Simulation summary

DFT-HSE06 run on monoclinic Mg2Ge3O8 [C2/m] finished: calculated band gap = 5.32 eV
DFT-HSE06 run on T2-MgAl2C2 [P-3m1] finished: calculated band gap = 2.50 eV
DFT-r2SCAN run on hexagonal ZrNH [P-62m] finished: energy of formation = -1.36 eV per atom
a calculation of effective masses (r2SCAN on HSE06's structure, without spin-orbit coupling) run on Li2AuPO4 [Pmn21] finished: density-of-states mass of the electrons = 0.74 mₑ, density-of-states mass of the holes = 3.84 mₑ, mean hole mass = 1.72 mₑ, electrons' least distance to the next band, among the states near their edge = 1.36 eV, electron mass in the lightest direction = 0.26 mₑ, electron mass in the heaviest direction = 1.25 mₑ
r2SCANh run on rhombohedral FePtO2 [R-3m] finished: calculated band gap = 0.00 eV
DFT-r2SCAN run on rhombohedral Al4ZrCN4 [R3m] finished: calculated band gap = 1.14 eV
r2SCAN+rVV10 run on rhombohedral LuCuZnTe3 [R3m], (11-20) face finished: surface energy = 0.61 J/m²
DFT-r2SCAN run on tetragonal BaAu2Sn2 [P4/nmm] finished: highest vibration at Γ, without the longitudinal shift = 145 cm⁻¹, lowest optical vibration = -14 cm⁻¹